We ran HSE06 on Be at the Zr position (BeZr) in m-ZrO2 (charge -1, spin 1/2, about C1 symmetry, nucleus: Zr with 7 O at 2.05 to 2.21 Å, 2.2 Å from the atom with the most spin) (remark: this charge is never the stable one) and found that its quadrupole coupling eQVzz/h of ⁹¹Zr is -29.8 MHz, its field-gradient asymmetry η is 0.85, its net spin on the atom (in its Voronoi cell) is -0.016 electrons, its net s spin on the atom (in its PAW sphere) is -0.003 electrons, its net p spin on the atom (in its PAW sphere) is -0.001 electrons and its net d spin on the atom (in its PAW sphere) is -0.012 electrons.